Simulation summary

formula  space group  system  functional  result
Ta$_{2}$NbMoC$_{4}$  Cm, #8  (001) biaxial strain, ε = +2.4%  PET-OMAD-S (machine-learned potential)  E$_{strained}$ − E$_{unstrained}$ 19.81 meV atom⁻¹; direction-averaged in-plane stress σ$_{ip}$ (positive for tension) 11.99 GPa
ordered Zr$_{0.25}$Ti$_{0.75}$O$_{2}$  C222, #21  uniaxial [001] strain of -2.4%, laterally clamped  rigid-ion Morse (force field)  E$_{strained}$ − E$_{unstrained}$ 7.874 meV atom⁻¹; σ (uniaxial, tension positive) -8.842 GPa
LiGaAsCl  I2$_{1}$2$_{1}$2$_{1}$, #24  -  PET-MAD-S 1.6+D3(BJ) (machine-learned potential)  lowest ω$_{opt}$(Γ) (< 0 if imaginary) 80.10 cm^-1
FePtNi$_{2}$  Pmmm, #47  (001) biaxial strain, ε = -2.4%  AM05  calculated VBM–CBM gap 0.0 eV